First-principles data

1. gas-phase dissociative electron attachment e⁻ + Rh(thd)(CO) → Rh(CO)⁻ + thd, thd: 2,2,6,6-tetramethyl-3,5-heptanedionato: B2GP-PLYP-D3(BJ)//ωB97X-D3(BJ) (remark: not checked against measurements) 0 K thermochemical threshold energy 2.03 eV
2. cyclic CH(SiH3)CHCHCHCH adsorbed on the Si-terminated TiSi(210) surface (lattice parameters b < c < a): rev-vdW-DF2 maximum C–C bond distance in the adsorbate 1.48 angstrom
3. H-terminated Si0.5Ge0.5(100)-(2×1) with one H per dimer atom, reaction Si-H* + GaMe3 → Si-GaMe2* + CH4 (ligand exchange on a hydrogen-ended surface), cell cross-section 1.22 nm² parallel to the surface: transition-state theory on RPBE//r2SCAN+rVV10 (remark: not checked against measurements; one random arrangement of the alloy) lg(r/s⁻¹) per free surface site, gas → TS, 1 Torr, 100 °C -20.9, lg(r/s⁻¹) per free surface site, gas → TS, 1 Torr, 200 °C -16.5, lg(r/s⁻¹) per free surface site, gas → TS, 1 Torr, 300 °C -13.6, lg(r/s⁻¹) per free surface site, gas → TS, 1 Torr, 400 °C -11.5
4. quartz (SiO2) (space group P3221), complex of P at the Si position and an O monovacancy, charge -1, atom: O with 1 Si at 1.63 Å and 1 P at 1.67 Å, 1.5 Å from the defect: PBEsol ΔSCF on r2SCAN geometries (remark: such values missed their lab check) O 1s core-level shift (CLS) referenced to the ideal bulk crystal -1.25 eV
5. a-InGaZnO (In:Ga:Zn = 3:1:2), O atom (bonded to 2 In, 1 Ga and 1 Zn; 2.99 Å from the defect) at an O vacancy holding one H (charge -1; as H on metal; the missing O was bonded to 2 In and 1 Ga; nearest metals In at 2.0 Å, In at 2.3 Å, Ga at 2.4 Å, Ga at 3.0 Å and Zn at 3.5 Å): r2SCAN (remark: such values missed their lab check; a learned potential made the glass; metals trap two of the electrons, and in HSE06 such forms are almost never as stable as charge +1) NQCC C_Q for ¹⁷O 3.35 MHz, asymmetry parameter η of the electric field gradient tensor 0.57
6. amorphous InGaZnO4 of low density (5.53 g/cm³), Zn atom (bonded to 4 O at 1.91 to 2.03 Å), defect-free, quenched sample 2: r2SCAN (remark: such values missed their lab check; a learned potential made the glass) ⁶⁷Zn quadrupolar coupling constant C_Q 19.1 MHz, asymmetry parameter η of the electric field gradient tensor 0.53
7. reaction Hf(N(CH3)2)3(NH2)* → Hf(N(CH3)2)3* + NH2* on Hf/N-terminated HfN(100): harmonic transition-state theory on r2SCAN+rVV10//rev-vdW-DF2 (remark: the same calculation in rev-vdW-DF2 missed its lab check on barriers) log10(k_1/s⁻¹), forward step, T = 200 °C 0.9, log10(k_1/s⁻¹), forward step, T = 300 °C 3.2, log10(k_1/s⁻¹), forward step, T = 400 °C 4.7
8. hydroxylated m-HfO2(001) slab with 7.6 bridge-bonded OH per nm² of surface, N atom (in C6H16HfN2; bonded to 2 C and Hf, and to Hf of the surface) of the adsorbed product of the step O-H* + O-Hf(NEtMe)3* → (O)2Hf(NEtMe)2* + HNEtMe (earlier: Hf(NEtMe)4 binds at O-H and loses NEtMe as HNEtMe), 0.95 nm⁻² coverage: PBEsol ΔSCF on r2SCAN+rVV10 geometries (remark: its lab check passed, but had no case like this; the product may have lower forms) N 1s XPS binding energy referred to the vacuum level of the surface before adsorption and calibrated to a single measured peak 402.97 eV
9. aqueous conversion of [Bi(C2H3O2)(H2O)6]²⁺ (dodecahedral, singlet, ligand bound by 2 carboxyl O) to [Bi(C2H3O2)(H2O)7]²⁺ (square antiprismatic, singlet, ligand bound by 1 carboxyl O), balanced by liquid water; ligand, in any protonation state: acetate: ωB97M-V/SMD//B3LYP-D4 with 12 explicit outer waters and a learned potential's vibrations (remark: not checked against measurements; unsure by about 10 kJ/mol; a structure keeps a stray imaginary mode) ΔG° at 25 °C 11.0 kJ mol⁻¹
10. C (space group Fd-3m), Ti on C's site, charge -1, spin 1/2, about D2d symmetry: PBEsol on HSE06 geometries combined contribution of all carbon atoms to the net spin magnetisation 0.41 electrons, combined contribution of all titanium atoms to the net spin magnetisation 0.59 electrons
11. Ge(100)-(2×1) with 0.5 ML OH and 0.5 ML H (one of each on every dimer, OH all on one side of the row), gain peak (mostly the symmetric C-H stretch of CH3 bonded to Si) in the infrared difference spectrum (after less before, reacting groups only, field normal to the surface, 20 cm-1 line width) of the step O-H* + SiMe3(NMe2) → O-SiMe3* + HNMe2, cell covering 1.3 square nanometres: r2SCAN+rVV10 (remark: the product may have lower forms) vibrational frequency in the harmonic approximation 3013 cm^-1
12. the gas-phase dissociation SiHFBr → SiHF + Br: B2GP-PLYP-D3(BJ)//ωB97X-D3(BJ) (remark: not checked against measurements) bond strength (BDE, 0 K) 2.71 eV
13. Mo(NH)F6* → Mo(HF)NF5* on the Mo/N-terminated β-Mo2N(001) surface: harmonic transition-state theory on RPBE//rev-vdW-DF2 (remark: a reactant or product has no intact minimum; further bonds break past the saddle) log10(k_1/s⁻¹), forward step, T = 200 °C 5.5, log10(k_1/s⁻¹), forward step, T = 300 °C 6.8, log10(k_1/s⁻¹), forward step, T = 400 °C 7.7
14. wurtzite GaN with Zn on 16.7% of the cation sites and Ta on 8.33% of the cation sites, stress-free, one quasi-random Ga36Zn8Ta4N48 cell: HSE06 on r2SCAN+rVV10 geometries (remark: this method missed its lab check) theoretical E_g (counting any defect levels) 2.59 eV
15. a-InGaZnO (In:Ga:Zn = 1:1:2), O atom (neighbours Ga at 1.91 Å (which has 4 O), Zn at 1.98 Å (4 O), Zn at 2.11 Å (4 O), In at 2.45 Å (6 O), Zn at 2.45 Å (4 O)), defect-free melt-quenched model 3, after rearrangement to a lower-energy configuration, 1 eV broadening, energies calibrated against the measured peak of ZnO: LAK with a full core hole on r2SCAN geometries (remark: not checked against measurements; a learned potential made the glass) cross section at the 1st of 3 maxima in the O K-edge NEXAFS spectrum 1.03 Mb, maximum cross-section σ_max of O K-edge absorption peak 2 of 3 1.00 Mb, σ_peak (O K-edge XAS, peak 3 of 3) 0.34 Mb
16. surface dissociation step AlBrCl* + * → AlCl* + Br* on Al/Sc-terminated Al3Sc(111): rev-vdW-DF2 (remark: this method missed its lab check) transition-state energy relative to the adsorbed reactant 0.13 eV